Task: estimate the binary-encounter-Bethe (BEB) theory on Hartree-Fock orbitals with an ωB97M-V threshold result for gaseous CoH2 (name: cobalt dihydride) (remark: not checked against measurements; its ionization threshold is unsure; Hartree-Fock's electronic state may differ from DFT's).
Answer: total electron ionization cross section at 100 eV 4.18 Å², total electron ionization cross section at 200 eV 3.44 Å², total electron ionization cross section at 500 eV 2.19 Å² and total electron ionization cross section at 1000 eV 1.40 Å²